1. In4GaP2As3 (Imm2), +1% biaxial strain in the (100) plane: DFT-PBEsol total energy per atom referenced to zero strain 1.938 meV/atom, direction-averaged in-plane stress σ<sub>ip</sub> (positive for tension) 1.173 GPa